{"compound": "Hg4BeSe5", "space_group": "I-4", "system": "interstitial Zn", "method": "a hydrogen-like model (on r2SCAN+rVV10's band mass)", "remark": "a hydrogen-like estimate", "donor ionisation energy (EC − ED) [eV]": 0.00, "deepest defect level measured from the nearest band edge [eV]": 0.01}
{"compound": "AgCuHgSiSe₄", "space_group": "I4̄", "system": "bromine interstitial", "method": "a hydrogen-like model (on r2SCAN's band mass)", "remark": "a hydrogen-like estimate", "donor ionisation energy (EC − ED) [eV]": 0.01, "deepest defect level measured from the nearest band edge [eV]": 0.01}
{"compound": "ordered InAs₀.₅P₀.₅", "space_group": "P4̄m2", "system": "nickel interstitial", "method": "r2SCAN+rVV10, against HSE06's band edges", "donor ionisation energy (EC − ED) [eV]": 0.35, "deepest defect level measured from the nearest band edge [eV]": 0.35}
{"compound": "cristobalite-like GeSe₂", "space_group": "I4̄2d", "system": "nitrogen interstitial", "method": "r2SCAN+rVV10, against HSE06's band edges", "donor ionisation energy (EC − ED) [eV]": 1.55, "acceptor transition level relative to the valence band maximum [eV]": 1.32, "deepest defect level measured from the nearest band edge [eV]": 1.05}
{"compound": "ZnInGaO4", "space_group": "R3m", "system": "Cr on Ga's site", "method": "r2SCAN, against HSE06's band edges", "donor ionisation energy (EC − ED) [eV]": 1.05, "deepest defect level measured from the nearest band edge [eV]": 1.05, "defect emission peak energy [eV]": 0.99, "classical capture barrier [eV]": 0.25}
{"compound": "Sn3GeO8", "space_group": "Immm", "system": "Sb on Ge's site", "method": "a hydrogen-like model (on r2SCAN's band mass)", "remark": "a hydrogen-like estimate", "donor ionisation energy (EC − ED) [eV]": 0.02, "deepest defect level measured from the nearest band edge [eV]": 0.02}
{"compound": "Ta9VO25", "space_group": "I-4", "system": "Rh on V's site", "method": "r2SCAN, against HSE06's band edges", "donor ionisation energy (EC − ED) [eV]": 2.26, "acceptor transition level relative to the valence band maximum [eV]": 2.01, "deepest defect level measured from the nearest band edge [eV]": 2.01}
{"compound": "KSi₂P₃", "space_group": "C2/c", "system": "gallium at the silicon position", "method": "r2SCAN, against HSE06's band edges", "donor ionisation energy (EC − ED) [eV]": 1.33, "acceptor transition level relative to the valence band maximum [eV]": 0.35, "deepest defect level measured from the nearest band edge [eV]": 0.35}
{"compound": "fergusonite LuNbO4", "space_group": "C2/c", "system": "Mo on Nb's site", "method": "r2SCAN, against HSE06's band edges", "donor ionisation energy (EC − ED) [eV]": 1.90, "acceptor transition level relative to the valence band maximum [eV]": 4.07, "deepest defect level measured from the nearest band edge [eV]": 1.90, "defect emission peak energy [eV]": 2.42, "classical capture barrier [eV]": 1.60}
{"compound": "Mg5Te4Se", "space_group": "P3m1", "system": "Cu on Mg's site", "method": "r2SCAN+rVV10, against HSE06's band edges", "donor ionisation energy (EC − ED) [eV]": 2.58, "acceptor transition level relative to the valence band maximum [eV]": 0.83, "deepest defect level measured from the nearest band edge [eV]": 0.83}
{"compound": "HgGaSbTe", "space_group": "R3m", "system": "bromine interstitial", "method": "a hydrogen-like model (on r2SCAN+rVV10's band mass)", "remark": "a hydrogen-like estimate", "donor ionisation energy (EC − ED) [eV]": 0.00, "deepest defect level measured from the nearest band edge [eV]": 0.00}
{"compound": "ordered Sb₂Se₁.₅S₁.₅", "space_group": "Pmc2₁", "system": "iron at the antimony position", "method": "r2SCAN+rVV10, against HSE06's band edges", "donor ionisation energy (EC − ED) [eV]": 1.38, "acceptor transition level relative to the valence band maximum [eV]": 0.98, "deepest defect level measured from the nearest band edge [eV]": 0.52, "defect emission peak energy [eV]": 0.73}
{"compound": "CuInSnSe4", "space_group": "I-4", "system": "interstitial Be", "method": "r2SCAN, against HSE06's band edges", "donor ionisation energy (EC − ED) [eV]": 0.34, "deepest defect level measured from the nearest band edge [eV]": 0.34}
{"compound": "Sr3Ga2O6", "space_group": "I4/mmm", "system": "Mn on Ga's site", "method": "r2SCAN, against HSE06's band edges", "donor ionisation energy (EC − ED) [eV]": 1.24, "deepest defect level measured from the nearest band edge [eV]": 1.24}
{"compound": "Ag₂InBSe₄", "space_group": "I4̄", "system": "hydrogen interstitial", "method": "r2SCAN, against HSE06's band edges", "donor ionisation energy (EC − ED) [eV]": 0.69, "deepest defect level measured from the nearest band edge [eV]": 0.69, "acceptor transition level relative to the valence band maximum [eV]": 0.82, "E_f(H_i⁺, EF = E_VBM) [eV]": 0.73}
{"compound": "ordered Sr₀.₇₅Ca₀.₂₅O", "space_group": "Pm3̄m", "system": "nitrogen interstitial", "method": "r2SCAN, against HSE06's band edges", "donor ionisation energy (EC − ED) [eV]": 3.07, "acceptor transition level relative to the valence band maximum [eV]": 2.31, "deepest defect level measured from the nearest band edge [eV]": 2.31}
{"compound": "CdIn₄Sb₄Se", "space_group": "R3m", "system": "arsenic interstitial", "method": "r2SCAN+rVV10, against HSE06's band edges", "donor ionisation energy (EC − ED) [eV]": 0.20, "acceptor transition level relative to the valence band maximum [eV]": 0.12, "deepest defect level measured from the nearest band edge [eV]": 0.12}
{"compound": "Ag2CdSnSeS3", "space_group": "Cm", "system": "Fe on Cd's site", "method": "r2SCAN+rVV10, against HSE06's band edges", "donor ionisation energy (EC − ED) [eV]": 0.78, "deepest defect level measured from the nearest band edge [eV]": 0.35, "defect emission peak energy [eV]": 0.65, "classical capture barrier [eV]": 0.83}
{"compound": "MgB9N", "space_group": "R-3m", "system": "Si on N's site", "method": "r2SCAN, against HSE06's band edges", "donor ionisation energy (EC − ED) [eV]": 1.33, "acceptor transition level relative to the valence band maximum [eV]": 2.08, "deepest defect level measured from the nearest band edge [eV]": 1.04, "defect emission peak energy [eV]": 1.55, "classical capture barrier [eV]": 1.15}
{"compound": "Sn₃O₄", "space_group": "P2₁/c", "system": "molybdenum at the tin position", "method": "r2SCAN+rVV10, against HSE06's band edges", "donor ionisation energy (EC − ED) [eV]": 1.24, "deepest defect level measured from the nearest band edge [eV]": 1.24}
{"compound": "ordered Ga₀.₂₅Al₁.₇₅O₃", "space_group": "R3̄", "system": "zinc interstitial", "method": "r2SCAN, against HSE06's band edges", "donor ionisation energy (EC − ED) [eV]": 1.58, "acceptor transition level relative to the valence band maximum [eV]": 6.49, "deepest defect level measured from the nearest band edge [eV]": 1.58}
{"compound": "ordered Mg₀.₅Cd₀.₅GeP₂", "space_group": "I4̄", "system": "boron at the germanium position", "method": "r2SCAN, against HSE06's band edges", "donor ionisation energy (EC − ED) [eV]": 1.77, "acceptor transition level relative to the valence band maximum [eV]": 0.41, "deepest defect level measured from the nearest band edge [eV]": 0.41}
{"compound": "Ba₂Ta₂O₇", "space_group": "Cmcm", "system": "gallium at the tantalum position", "method": "r2SCAN, against HSE06's band edges", "donor ionisation energy (EC − ED) [eV]": 2.75, "acceptor transition level relative to the valence band maximum [eV]": 2.15, "deepest defect level measured from the nearest band edge [eV]": 2.15}
{"compound": "RhSe₂Cl₇", "space_group": "P2₁/c", "system": "zinc at the rhodium position", "method": "r2SCAN+rVV10, against HSE06's band edges", "donor ionisation energy (EC − ED) [eV]": 1.98, "acceptor transition level relative to the valence band maximum [eV]": 1.89, "deepest defect level measured from the nearest band edge [eV]": 1.35}